crystal; space group; system; theory; result; expt.
K3YNb2O8; #164; -; r2SCAN; m_e* 1.04 m₀; -
Al3GaP2As2; Amm2; -1.6% uniaxial strain along [100]; HISS; theoretical energy band gap 2.06 eV; -
Sc3Zn4Si2; #189; -; HSE06; theoretical energy band gap 0.00 eV; -
CoSn; #11; -; HSE06; ΔH_f 0.44 eV atom⁻¹; CoSn (P6/mmm): formation enthalpy = -7 kcal/mol (298 K)